Computed values

LAK on r2SCAN geometries gives an O atom (bonded to 1 In, 2 Ga and 1 Zn; to 1 In and 2 Ga without the defect; 2.62 Å from the defect) at interstitial H (charge -1; as H on metal; nearest metals Ga at 1.7 Å, Zn at 1.8 Å, Ga at 2.7 Å, Ga at 3.1 Å and In at 3.2 Å) in a-In–Ga–Zn–O with cation ratio In:Ga:Zn = 2:3:1 (remark: such values missed their lab check; a learned potential made the glass; usually not the lowest form at this charge) an oxygen-17 quadrupolar coupling C_Q of 4.02 MHz. hybrid DFT (HSE06) predicts that interstitial H in amorphous Sn-Zn oxide (Sn:Zn = 1:2) (mean over 5 sites with 1 Sn + 1 Zn around the site, Fermi level at the conduction band minimum, against ½H2) (remark: a learned potential made the glass; not checked against measurements; some of its traps are shallow in r2SCAN, and may ionise in a larger cell) has a formation energy in charge state -1 (hydride configurations only for charge -1) of 1.19 eV. r2SCAN+rVV10 gives a single manganese adatom at a close-packed step of Au(100) a step-foot site energy referenced to the terrace of -0.260 eV. r2SCAN+rVV10 gives the band of the rock of CH3 bonded to N (mixed with the antisymmetric deformation of CH3 bonded to N; the highest in wavenumber of 3 such; 3 modes per cell) at the reacting site after the step O-H* + Hf(NMe2)4 → O-Hf(NMe2)3* + HNMe2 on β-Si₃N₄(0001) surface terminated with 6.0 OH and 6.0 NH per nm² (1.5 nm² surface cell) (remark: such values missed their lab check in r2SCAN+rVV10; the product may have lower forms) a position of the band's lowest-lying mode in the harmonic approximation of 1282 cm-1 and a max. harmonic freq. in the band of 1287 cm-1. DFT (r2SCAN) predicts that a Ga atom (neighbours O at 1.80, 1.84, 1.87 and 1.92 Å; nearest metal Zn at 2.91 Å; 5.99 Å from the defect) at an O vacancy holding one H (charge 0; as H on metal; the missing O was bonded to 2 In and 2 Zn; nearest metals Zn at 1.8 Å, In at 2.1 Å, Zn at 2.5 Å, In at 2.5 Å and Zn at 3.7 Å) in amorphous In-Ga-Zn oxide (In:Ga:Zn = 3:1:1) (remark: a learned potential made the glass; it may ionize in a larger cell; this form is never the stable one in HSE06) has a s-projected atomic spin population (PAW sphere) of 0.008 electrons, a p component of the local spin magnetization in the PAW sphere of 0.005 electrons and an atomic d spin population ρ_d within the PAW radius of 0.001 electrons. hybrid DFT (HSE06) predicts that C on O's site with added F near the interface of amorphous Al2O3 on amorphous InGaZnO4 (1.2 Å into the amorphous InGaZnO4 from interface 1) (remark: one site in one model; one charge is only metastable; the glass itself may hold the carrier; a nearby site is lower; a lower state of another sort isn't counted; includes a wider rearrangement of the stack; its depth differs with its charge; this method missed its lab check) has a +3/-1 trap level above the valence band edge of amorphous InGaZnO₄ of 3.16 eV. DFT (r2SCAN) gives a Zn atom (bonded to 3 O and 1 H; to 4 O without the defect; 1.78 Å from the defect) at an O vacancy with one H 3.8 Å away (charge -1; as H on metal; the missing O was bonded to 1 Ga and 2 Zn; the metals nearest to the vacant site are In at 1.6 Å, In at 1.8 Å, Zn at 1.9 Å, Zn at 3.5 Å and In at 3.6 Å) in a-In–Ga–Zn–O with cation ratio In:Ga:Zn = 5:1:3 (remark: such values missed their lab check; a learned potential made the glass; it may ionize in a larger cell; metals trap two of the electrons, and in HSE06 such forms are almost never as stable as charge +1) a nuclear quadrupole coupling constant C_Q of ⁶⁷Zn of -25.4 MHz and an asymmetry parameter η of the electric field gradient tensor of 0.80. HSE06-D3(BJ)//r2SCAN+rVV10 predicts that the reaction Zr* + 4 F* + 3 SiBr4(g) → ZrFBr3(g) + 3 SiFBr3(g) at the added Zr atom (originally bonded to 6 F) on β-phase ZrF₄(100) with a single added ZrF₄ unit (1.54 nm² supercell) (remark: r2SCAN+rVV10 missed its lab check on which materials etch) has an overall reaction energy per atom removed of 0.76 eV.